* Pb$_{2}$Si$_{4}$C$_{3}$Ge$_{3}$ in P3m1: PET-OMAD-S (machine-learned potential) softest optical mode frequency at q = 0 (negative if unstable) 34.53 cm^-1
* GeSSe, sheet: PW91 (remark: without LO-TO splitting) highest Γ-point phonon frequency 355 cm^-1
* Ta$_{6}$AuPd in Pm$\bar{3}$: EAM (force field) softest optical mode frequency at q = 0 (negative if unstable) 68.99 cm^-1
* HfNbW2Mo2 in Imm2: DFT-PBEsol DOS within ~0.2 eV of E$_{F}$ 0.563 states/eV per atom
* Cs$_{2}$KInI$_{6}$ in Fm$\bar{3}$m, (001) plane strained biaxially by -1.2%: DFT-PBEsol average electron effective mass 0.31 m₀
* SnSi2O6 in C2: DFT-PBEsol cell volume per atom 14.1 Å³/atom
* β-TeO$_{3}$: DFT-PBEsol (remark: without LO-TO splitting) highest Γ-point phonon frequency 787 cm^-1
* ordered Hf$_{0.25}$Zr$_{0.375}$Ti$_{0.375}$Si in Pmm2, at 9 GPa: DFT-PBEsol theoretical bandgap energy 0.00 eV